Calculated properties

formula	symmetry	system	theory	result
Lu2N (lutetium nitride)	P-3m1, no. 164	fixed Y2N cell	PBEsol	ab-plane ρ × λ 12.29 10⁻¹⁶ Ω m²; ρλ along the c-axis 18.63 10⁻¹⁶ Ω m²
CaAg3Ge (calcium silver germanide)	P4mm, no. 99	-	PBEsol	ab-plane ρ × λ 13.17 10⁻¹⁶ Ω m²; ρλ along the c-axis 15.23 10⁻¹⁶ Ω m²; Hill-averaged Poisson ratio 0.365; polycrystalline longitudinal sound velocity 3.719 km s⁻¹; transverse sound velocity vt of the polycrystalline aggregate 1.716 km s⁻¹; Debye temperature from elastic constants 210.6 K
TaAgAl	I4mm	-	r2SCAN+D3(BJ)	ab-plane ρ × λ 14.48 10⁻¹⁶ Ω m²; ρλ along the c-axis 15.49 10⁻¹⁶ Ω m²
Nb2P3	P-6m2	-	PBEsol	ab-plane ρ × λ 21.48 10⁻¹⁶ Ω m²; Hill-averaged Poisson ratio 0.273; polycrystalline longitudinal sound velocity 6.885 km s⁻¹; transverse sound velocity vt of the polycrystalline aggregate 3.845 km s⁻¹; Debye temperature from elastic constants 501.7 K
W-Rh-Al compound W2RhAl	I4/mmm, no. 139	-	PBEsol	ab-plane ρ × λ 7.379 10⁻¹⁶ Ω m²; ρλ along the c-axis 11.77 10⁻¹⁶ Ω m²
Ru-Cu compound RuCu4	I4/mmm, no. 139	-	PBEsol	ab-plane ρ × λ 5.922 10⁻¹⁶ Ω m²; ρλ along the c-axis 12.14 10⁻¹⁶ Ω m²; Hill-averaged Poisson ratio 0.348; polycrystalline longitudinal sound velocity 5.339 km s⁻¹; transverse sound velocity vt of the polycrystalline aggregate 2.578 km s⁻¹; Debye temperature from elastic constants 378.8 K
MgIrZn2	P4/mmm	-	r2SCAN	ab-plane ρ × λ 8.806 10⁻¹⁶ Ω m²; ρλ along the c-axis 8.042 10⁻¹⁶ Ω m²
body-centered cubic molybdenum	-	[001] axis strained uniaxially by -1.5%	r2SCAN	ab-plane ρ × λ 6.235 10⁻¹⁶ Ω m²; ρλ along the c-axis 6.111 10⁻¹⁶ Ω m²; energy relative to the unstrained structure 4.644 meV/atom; uniaxial stress σ (positive in tension) -6.461 GPa
MoCu	P63/mmc	-	PBEsol	ab-plane ρ × λ 8.602 10⁻¹⁶ Ω m²; ρλ along the c-axis 6.760 10⁻¹⁶ Ω m²
Ag-Cu compound Ag3Cu	I4/mmm, no. 139	fixed Pd3Cu cell	r2SCAN	ab-plane ρ × λ 7.941 10⁻¹⁶ Ω m²; ρλ along the c-axis 7.631 10⁻¹⁶ Ω m²
Pt-Cu compound PtCu	P4/mmm, no. 123	-	r2SCAN	ab-plane ρ × λ 6.233 10⁻¹⁶ Ω m²; ρλ along the c-axis 9.035 10⁻¹⁶ Ω m²
face-centered cubic gold	-	uniaxial strain ∥ [001]: +3%, transverse dimensions constant	r2SCAN+SOC	ab-plane ρ × λ 8.670 10⁻¹⁶ Ω m²; ρλ along the c-axis 8.582 10⁻¹⁶ Ω m²; energy relative to the unstrained structure 7.077 meV/atom; uniaxial stress σ (positive in tension) 4.657 GPa
W3Ge (tungsten germanide)	P4/mmm, no. 123	fixed V3Ge cell	PBEsol	ab-plane ρ × λ 6.268 10⁻¹⁶ Ω m²; ρλ along the c-axis 5.801 10⁻¹⁶ Ω m²
Ti2W2CN	I-4m2	-	PBEsol	ab-plane ρ × λ 13.11 10⁻¹⁶ Ω m²; ρλ along the c-axis 20.53 10⁻¹⁶ Ω m²; Hill-averaged Poisson ratio 0.315; polycrystalline longitudinal sound velocity 5.761 km s⁻¹; transverse sound velocity vt of the polycrystalline aggregate 2.992 km s⁻¹; Debye temperature from elastic constants 432.3 K
Hf-Zr-Al compound HfZr2Al	P4/mmm, no. 123	-	PBEsol	ab-plane ρ × λ 13.71 10⁻¹⁶ Ω m²; ρλ along the c-axis 16.21 10⁻¹⁶ Ω m²; Hill-averaged Poisson ratio 0.262; polycrystalline longitudinal sound velocity 4.897 km s⁻¹; transverse sound velocity vt of the polycrystalline aggregate 2.780 km s⁻¹; Debye temperature from elastic constants 338.5 K
V-Pd-Ga compound VPdGa2	P4/mmm, no. 123	-	r2SCAN	ab-plane ρ × λ 14.40 10⁻¹⁶ Ω m²; ρλ along the c-axis 9.021 10⁻¹⁶ Ω m²